First-principles data

formula; case; method; remark; σ_max (total electron-impact ionization) [Å²]; energy of the electron-impact ionisation cross-section maximum [eV]
gaseous Ni(EtCp)H; name: (ethylcyclopentadienyl)hydridonickel; binary-encounter-Bethe (BEB) theory on Hartree-Fock orbitals with an ωB97M-V threshold; "not checked against measurements; its ionization threshold is unsure; Hartree-Fock's electronic state may differ from DFT's"; 18.4; 78
gaseous TaF2Cl2; name: dichlorodifluorotantalum; binary-encounter-Bethe (BEB) theory on Hartree-Fock orbitals with an ωB97M-V threshold; "not checked against measurements; Hartree-Fock's electronic state may differ from DFT's"; 11.2; 85
gaseous Sn(SiCl3)Cl3; name: trichloro(trichlorosilyl)tin; binary-encounter-Bethe (BEB) theory on Hartree-Fock orbitals with an ωB97M-V threshold; not checked against measurements; 22.7; 70
gaseous TaO2H; name: hydridodioxotantalum; binary-encounter-Bethe (BEB) theory on Hartree-Fock orbitals with an ωB97M-V threshold; "not checked against measurements; Hartree-Fock's electronic state may differ from DFT's"; 7.56; 85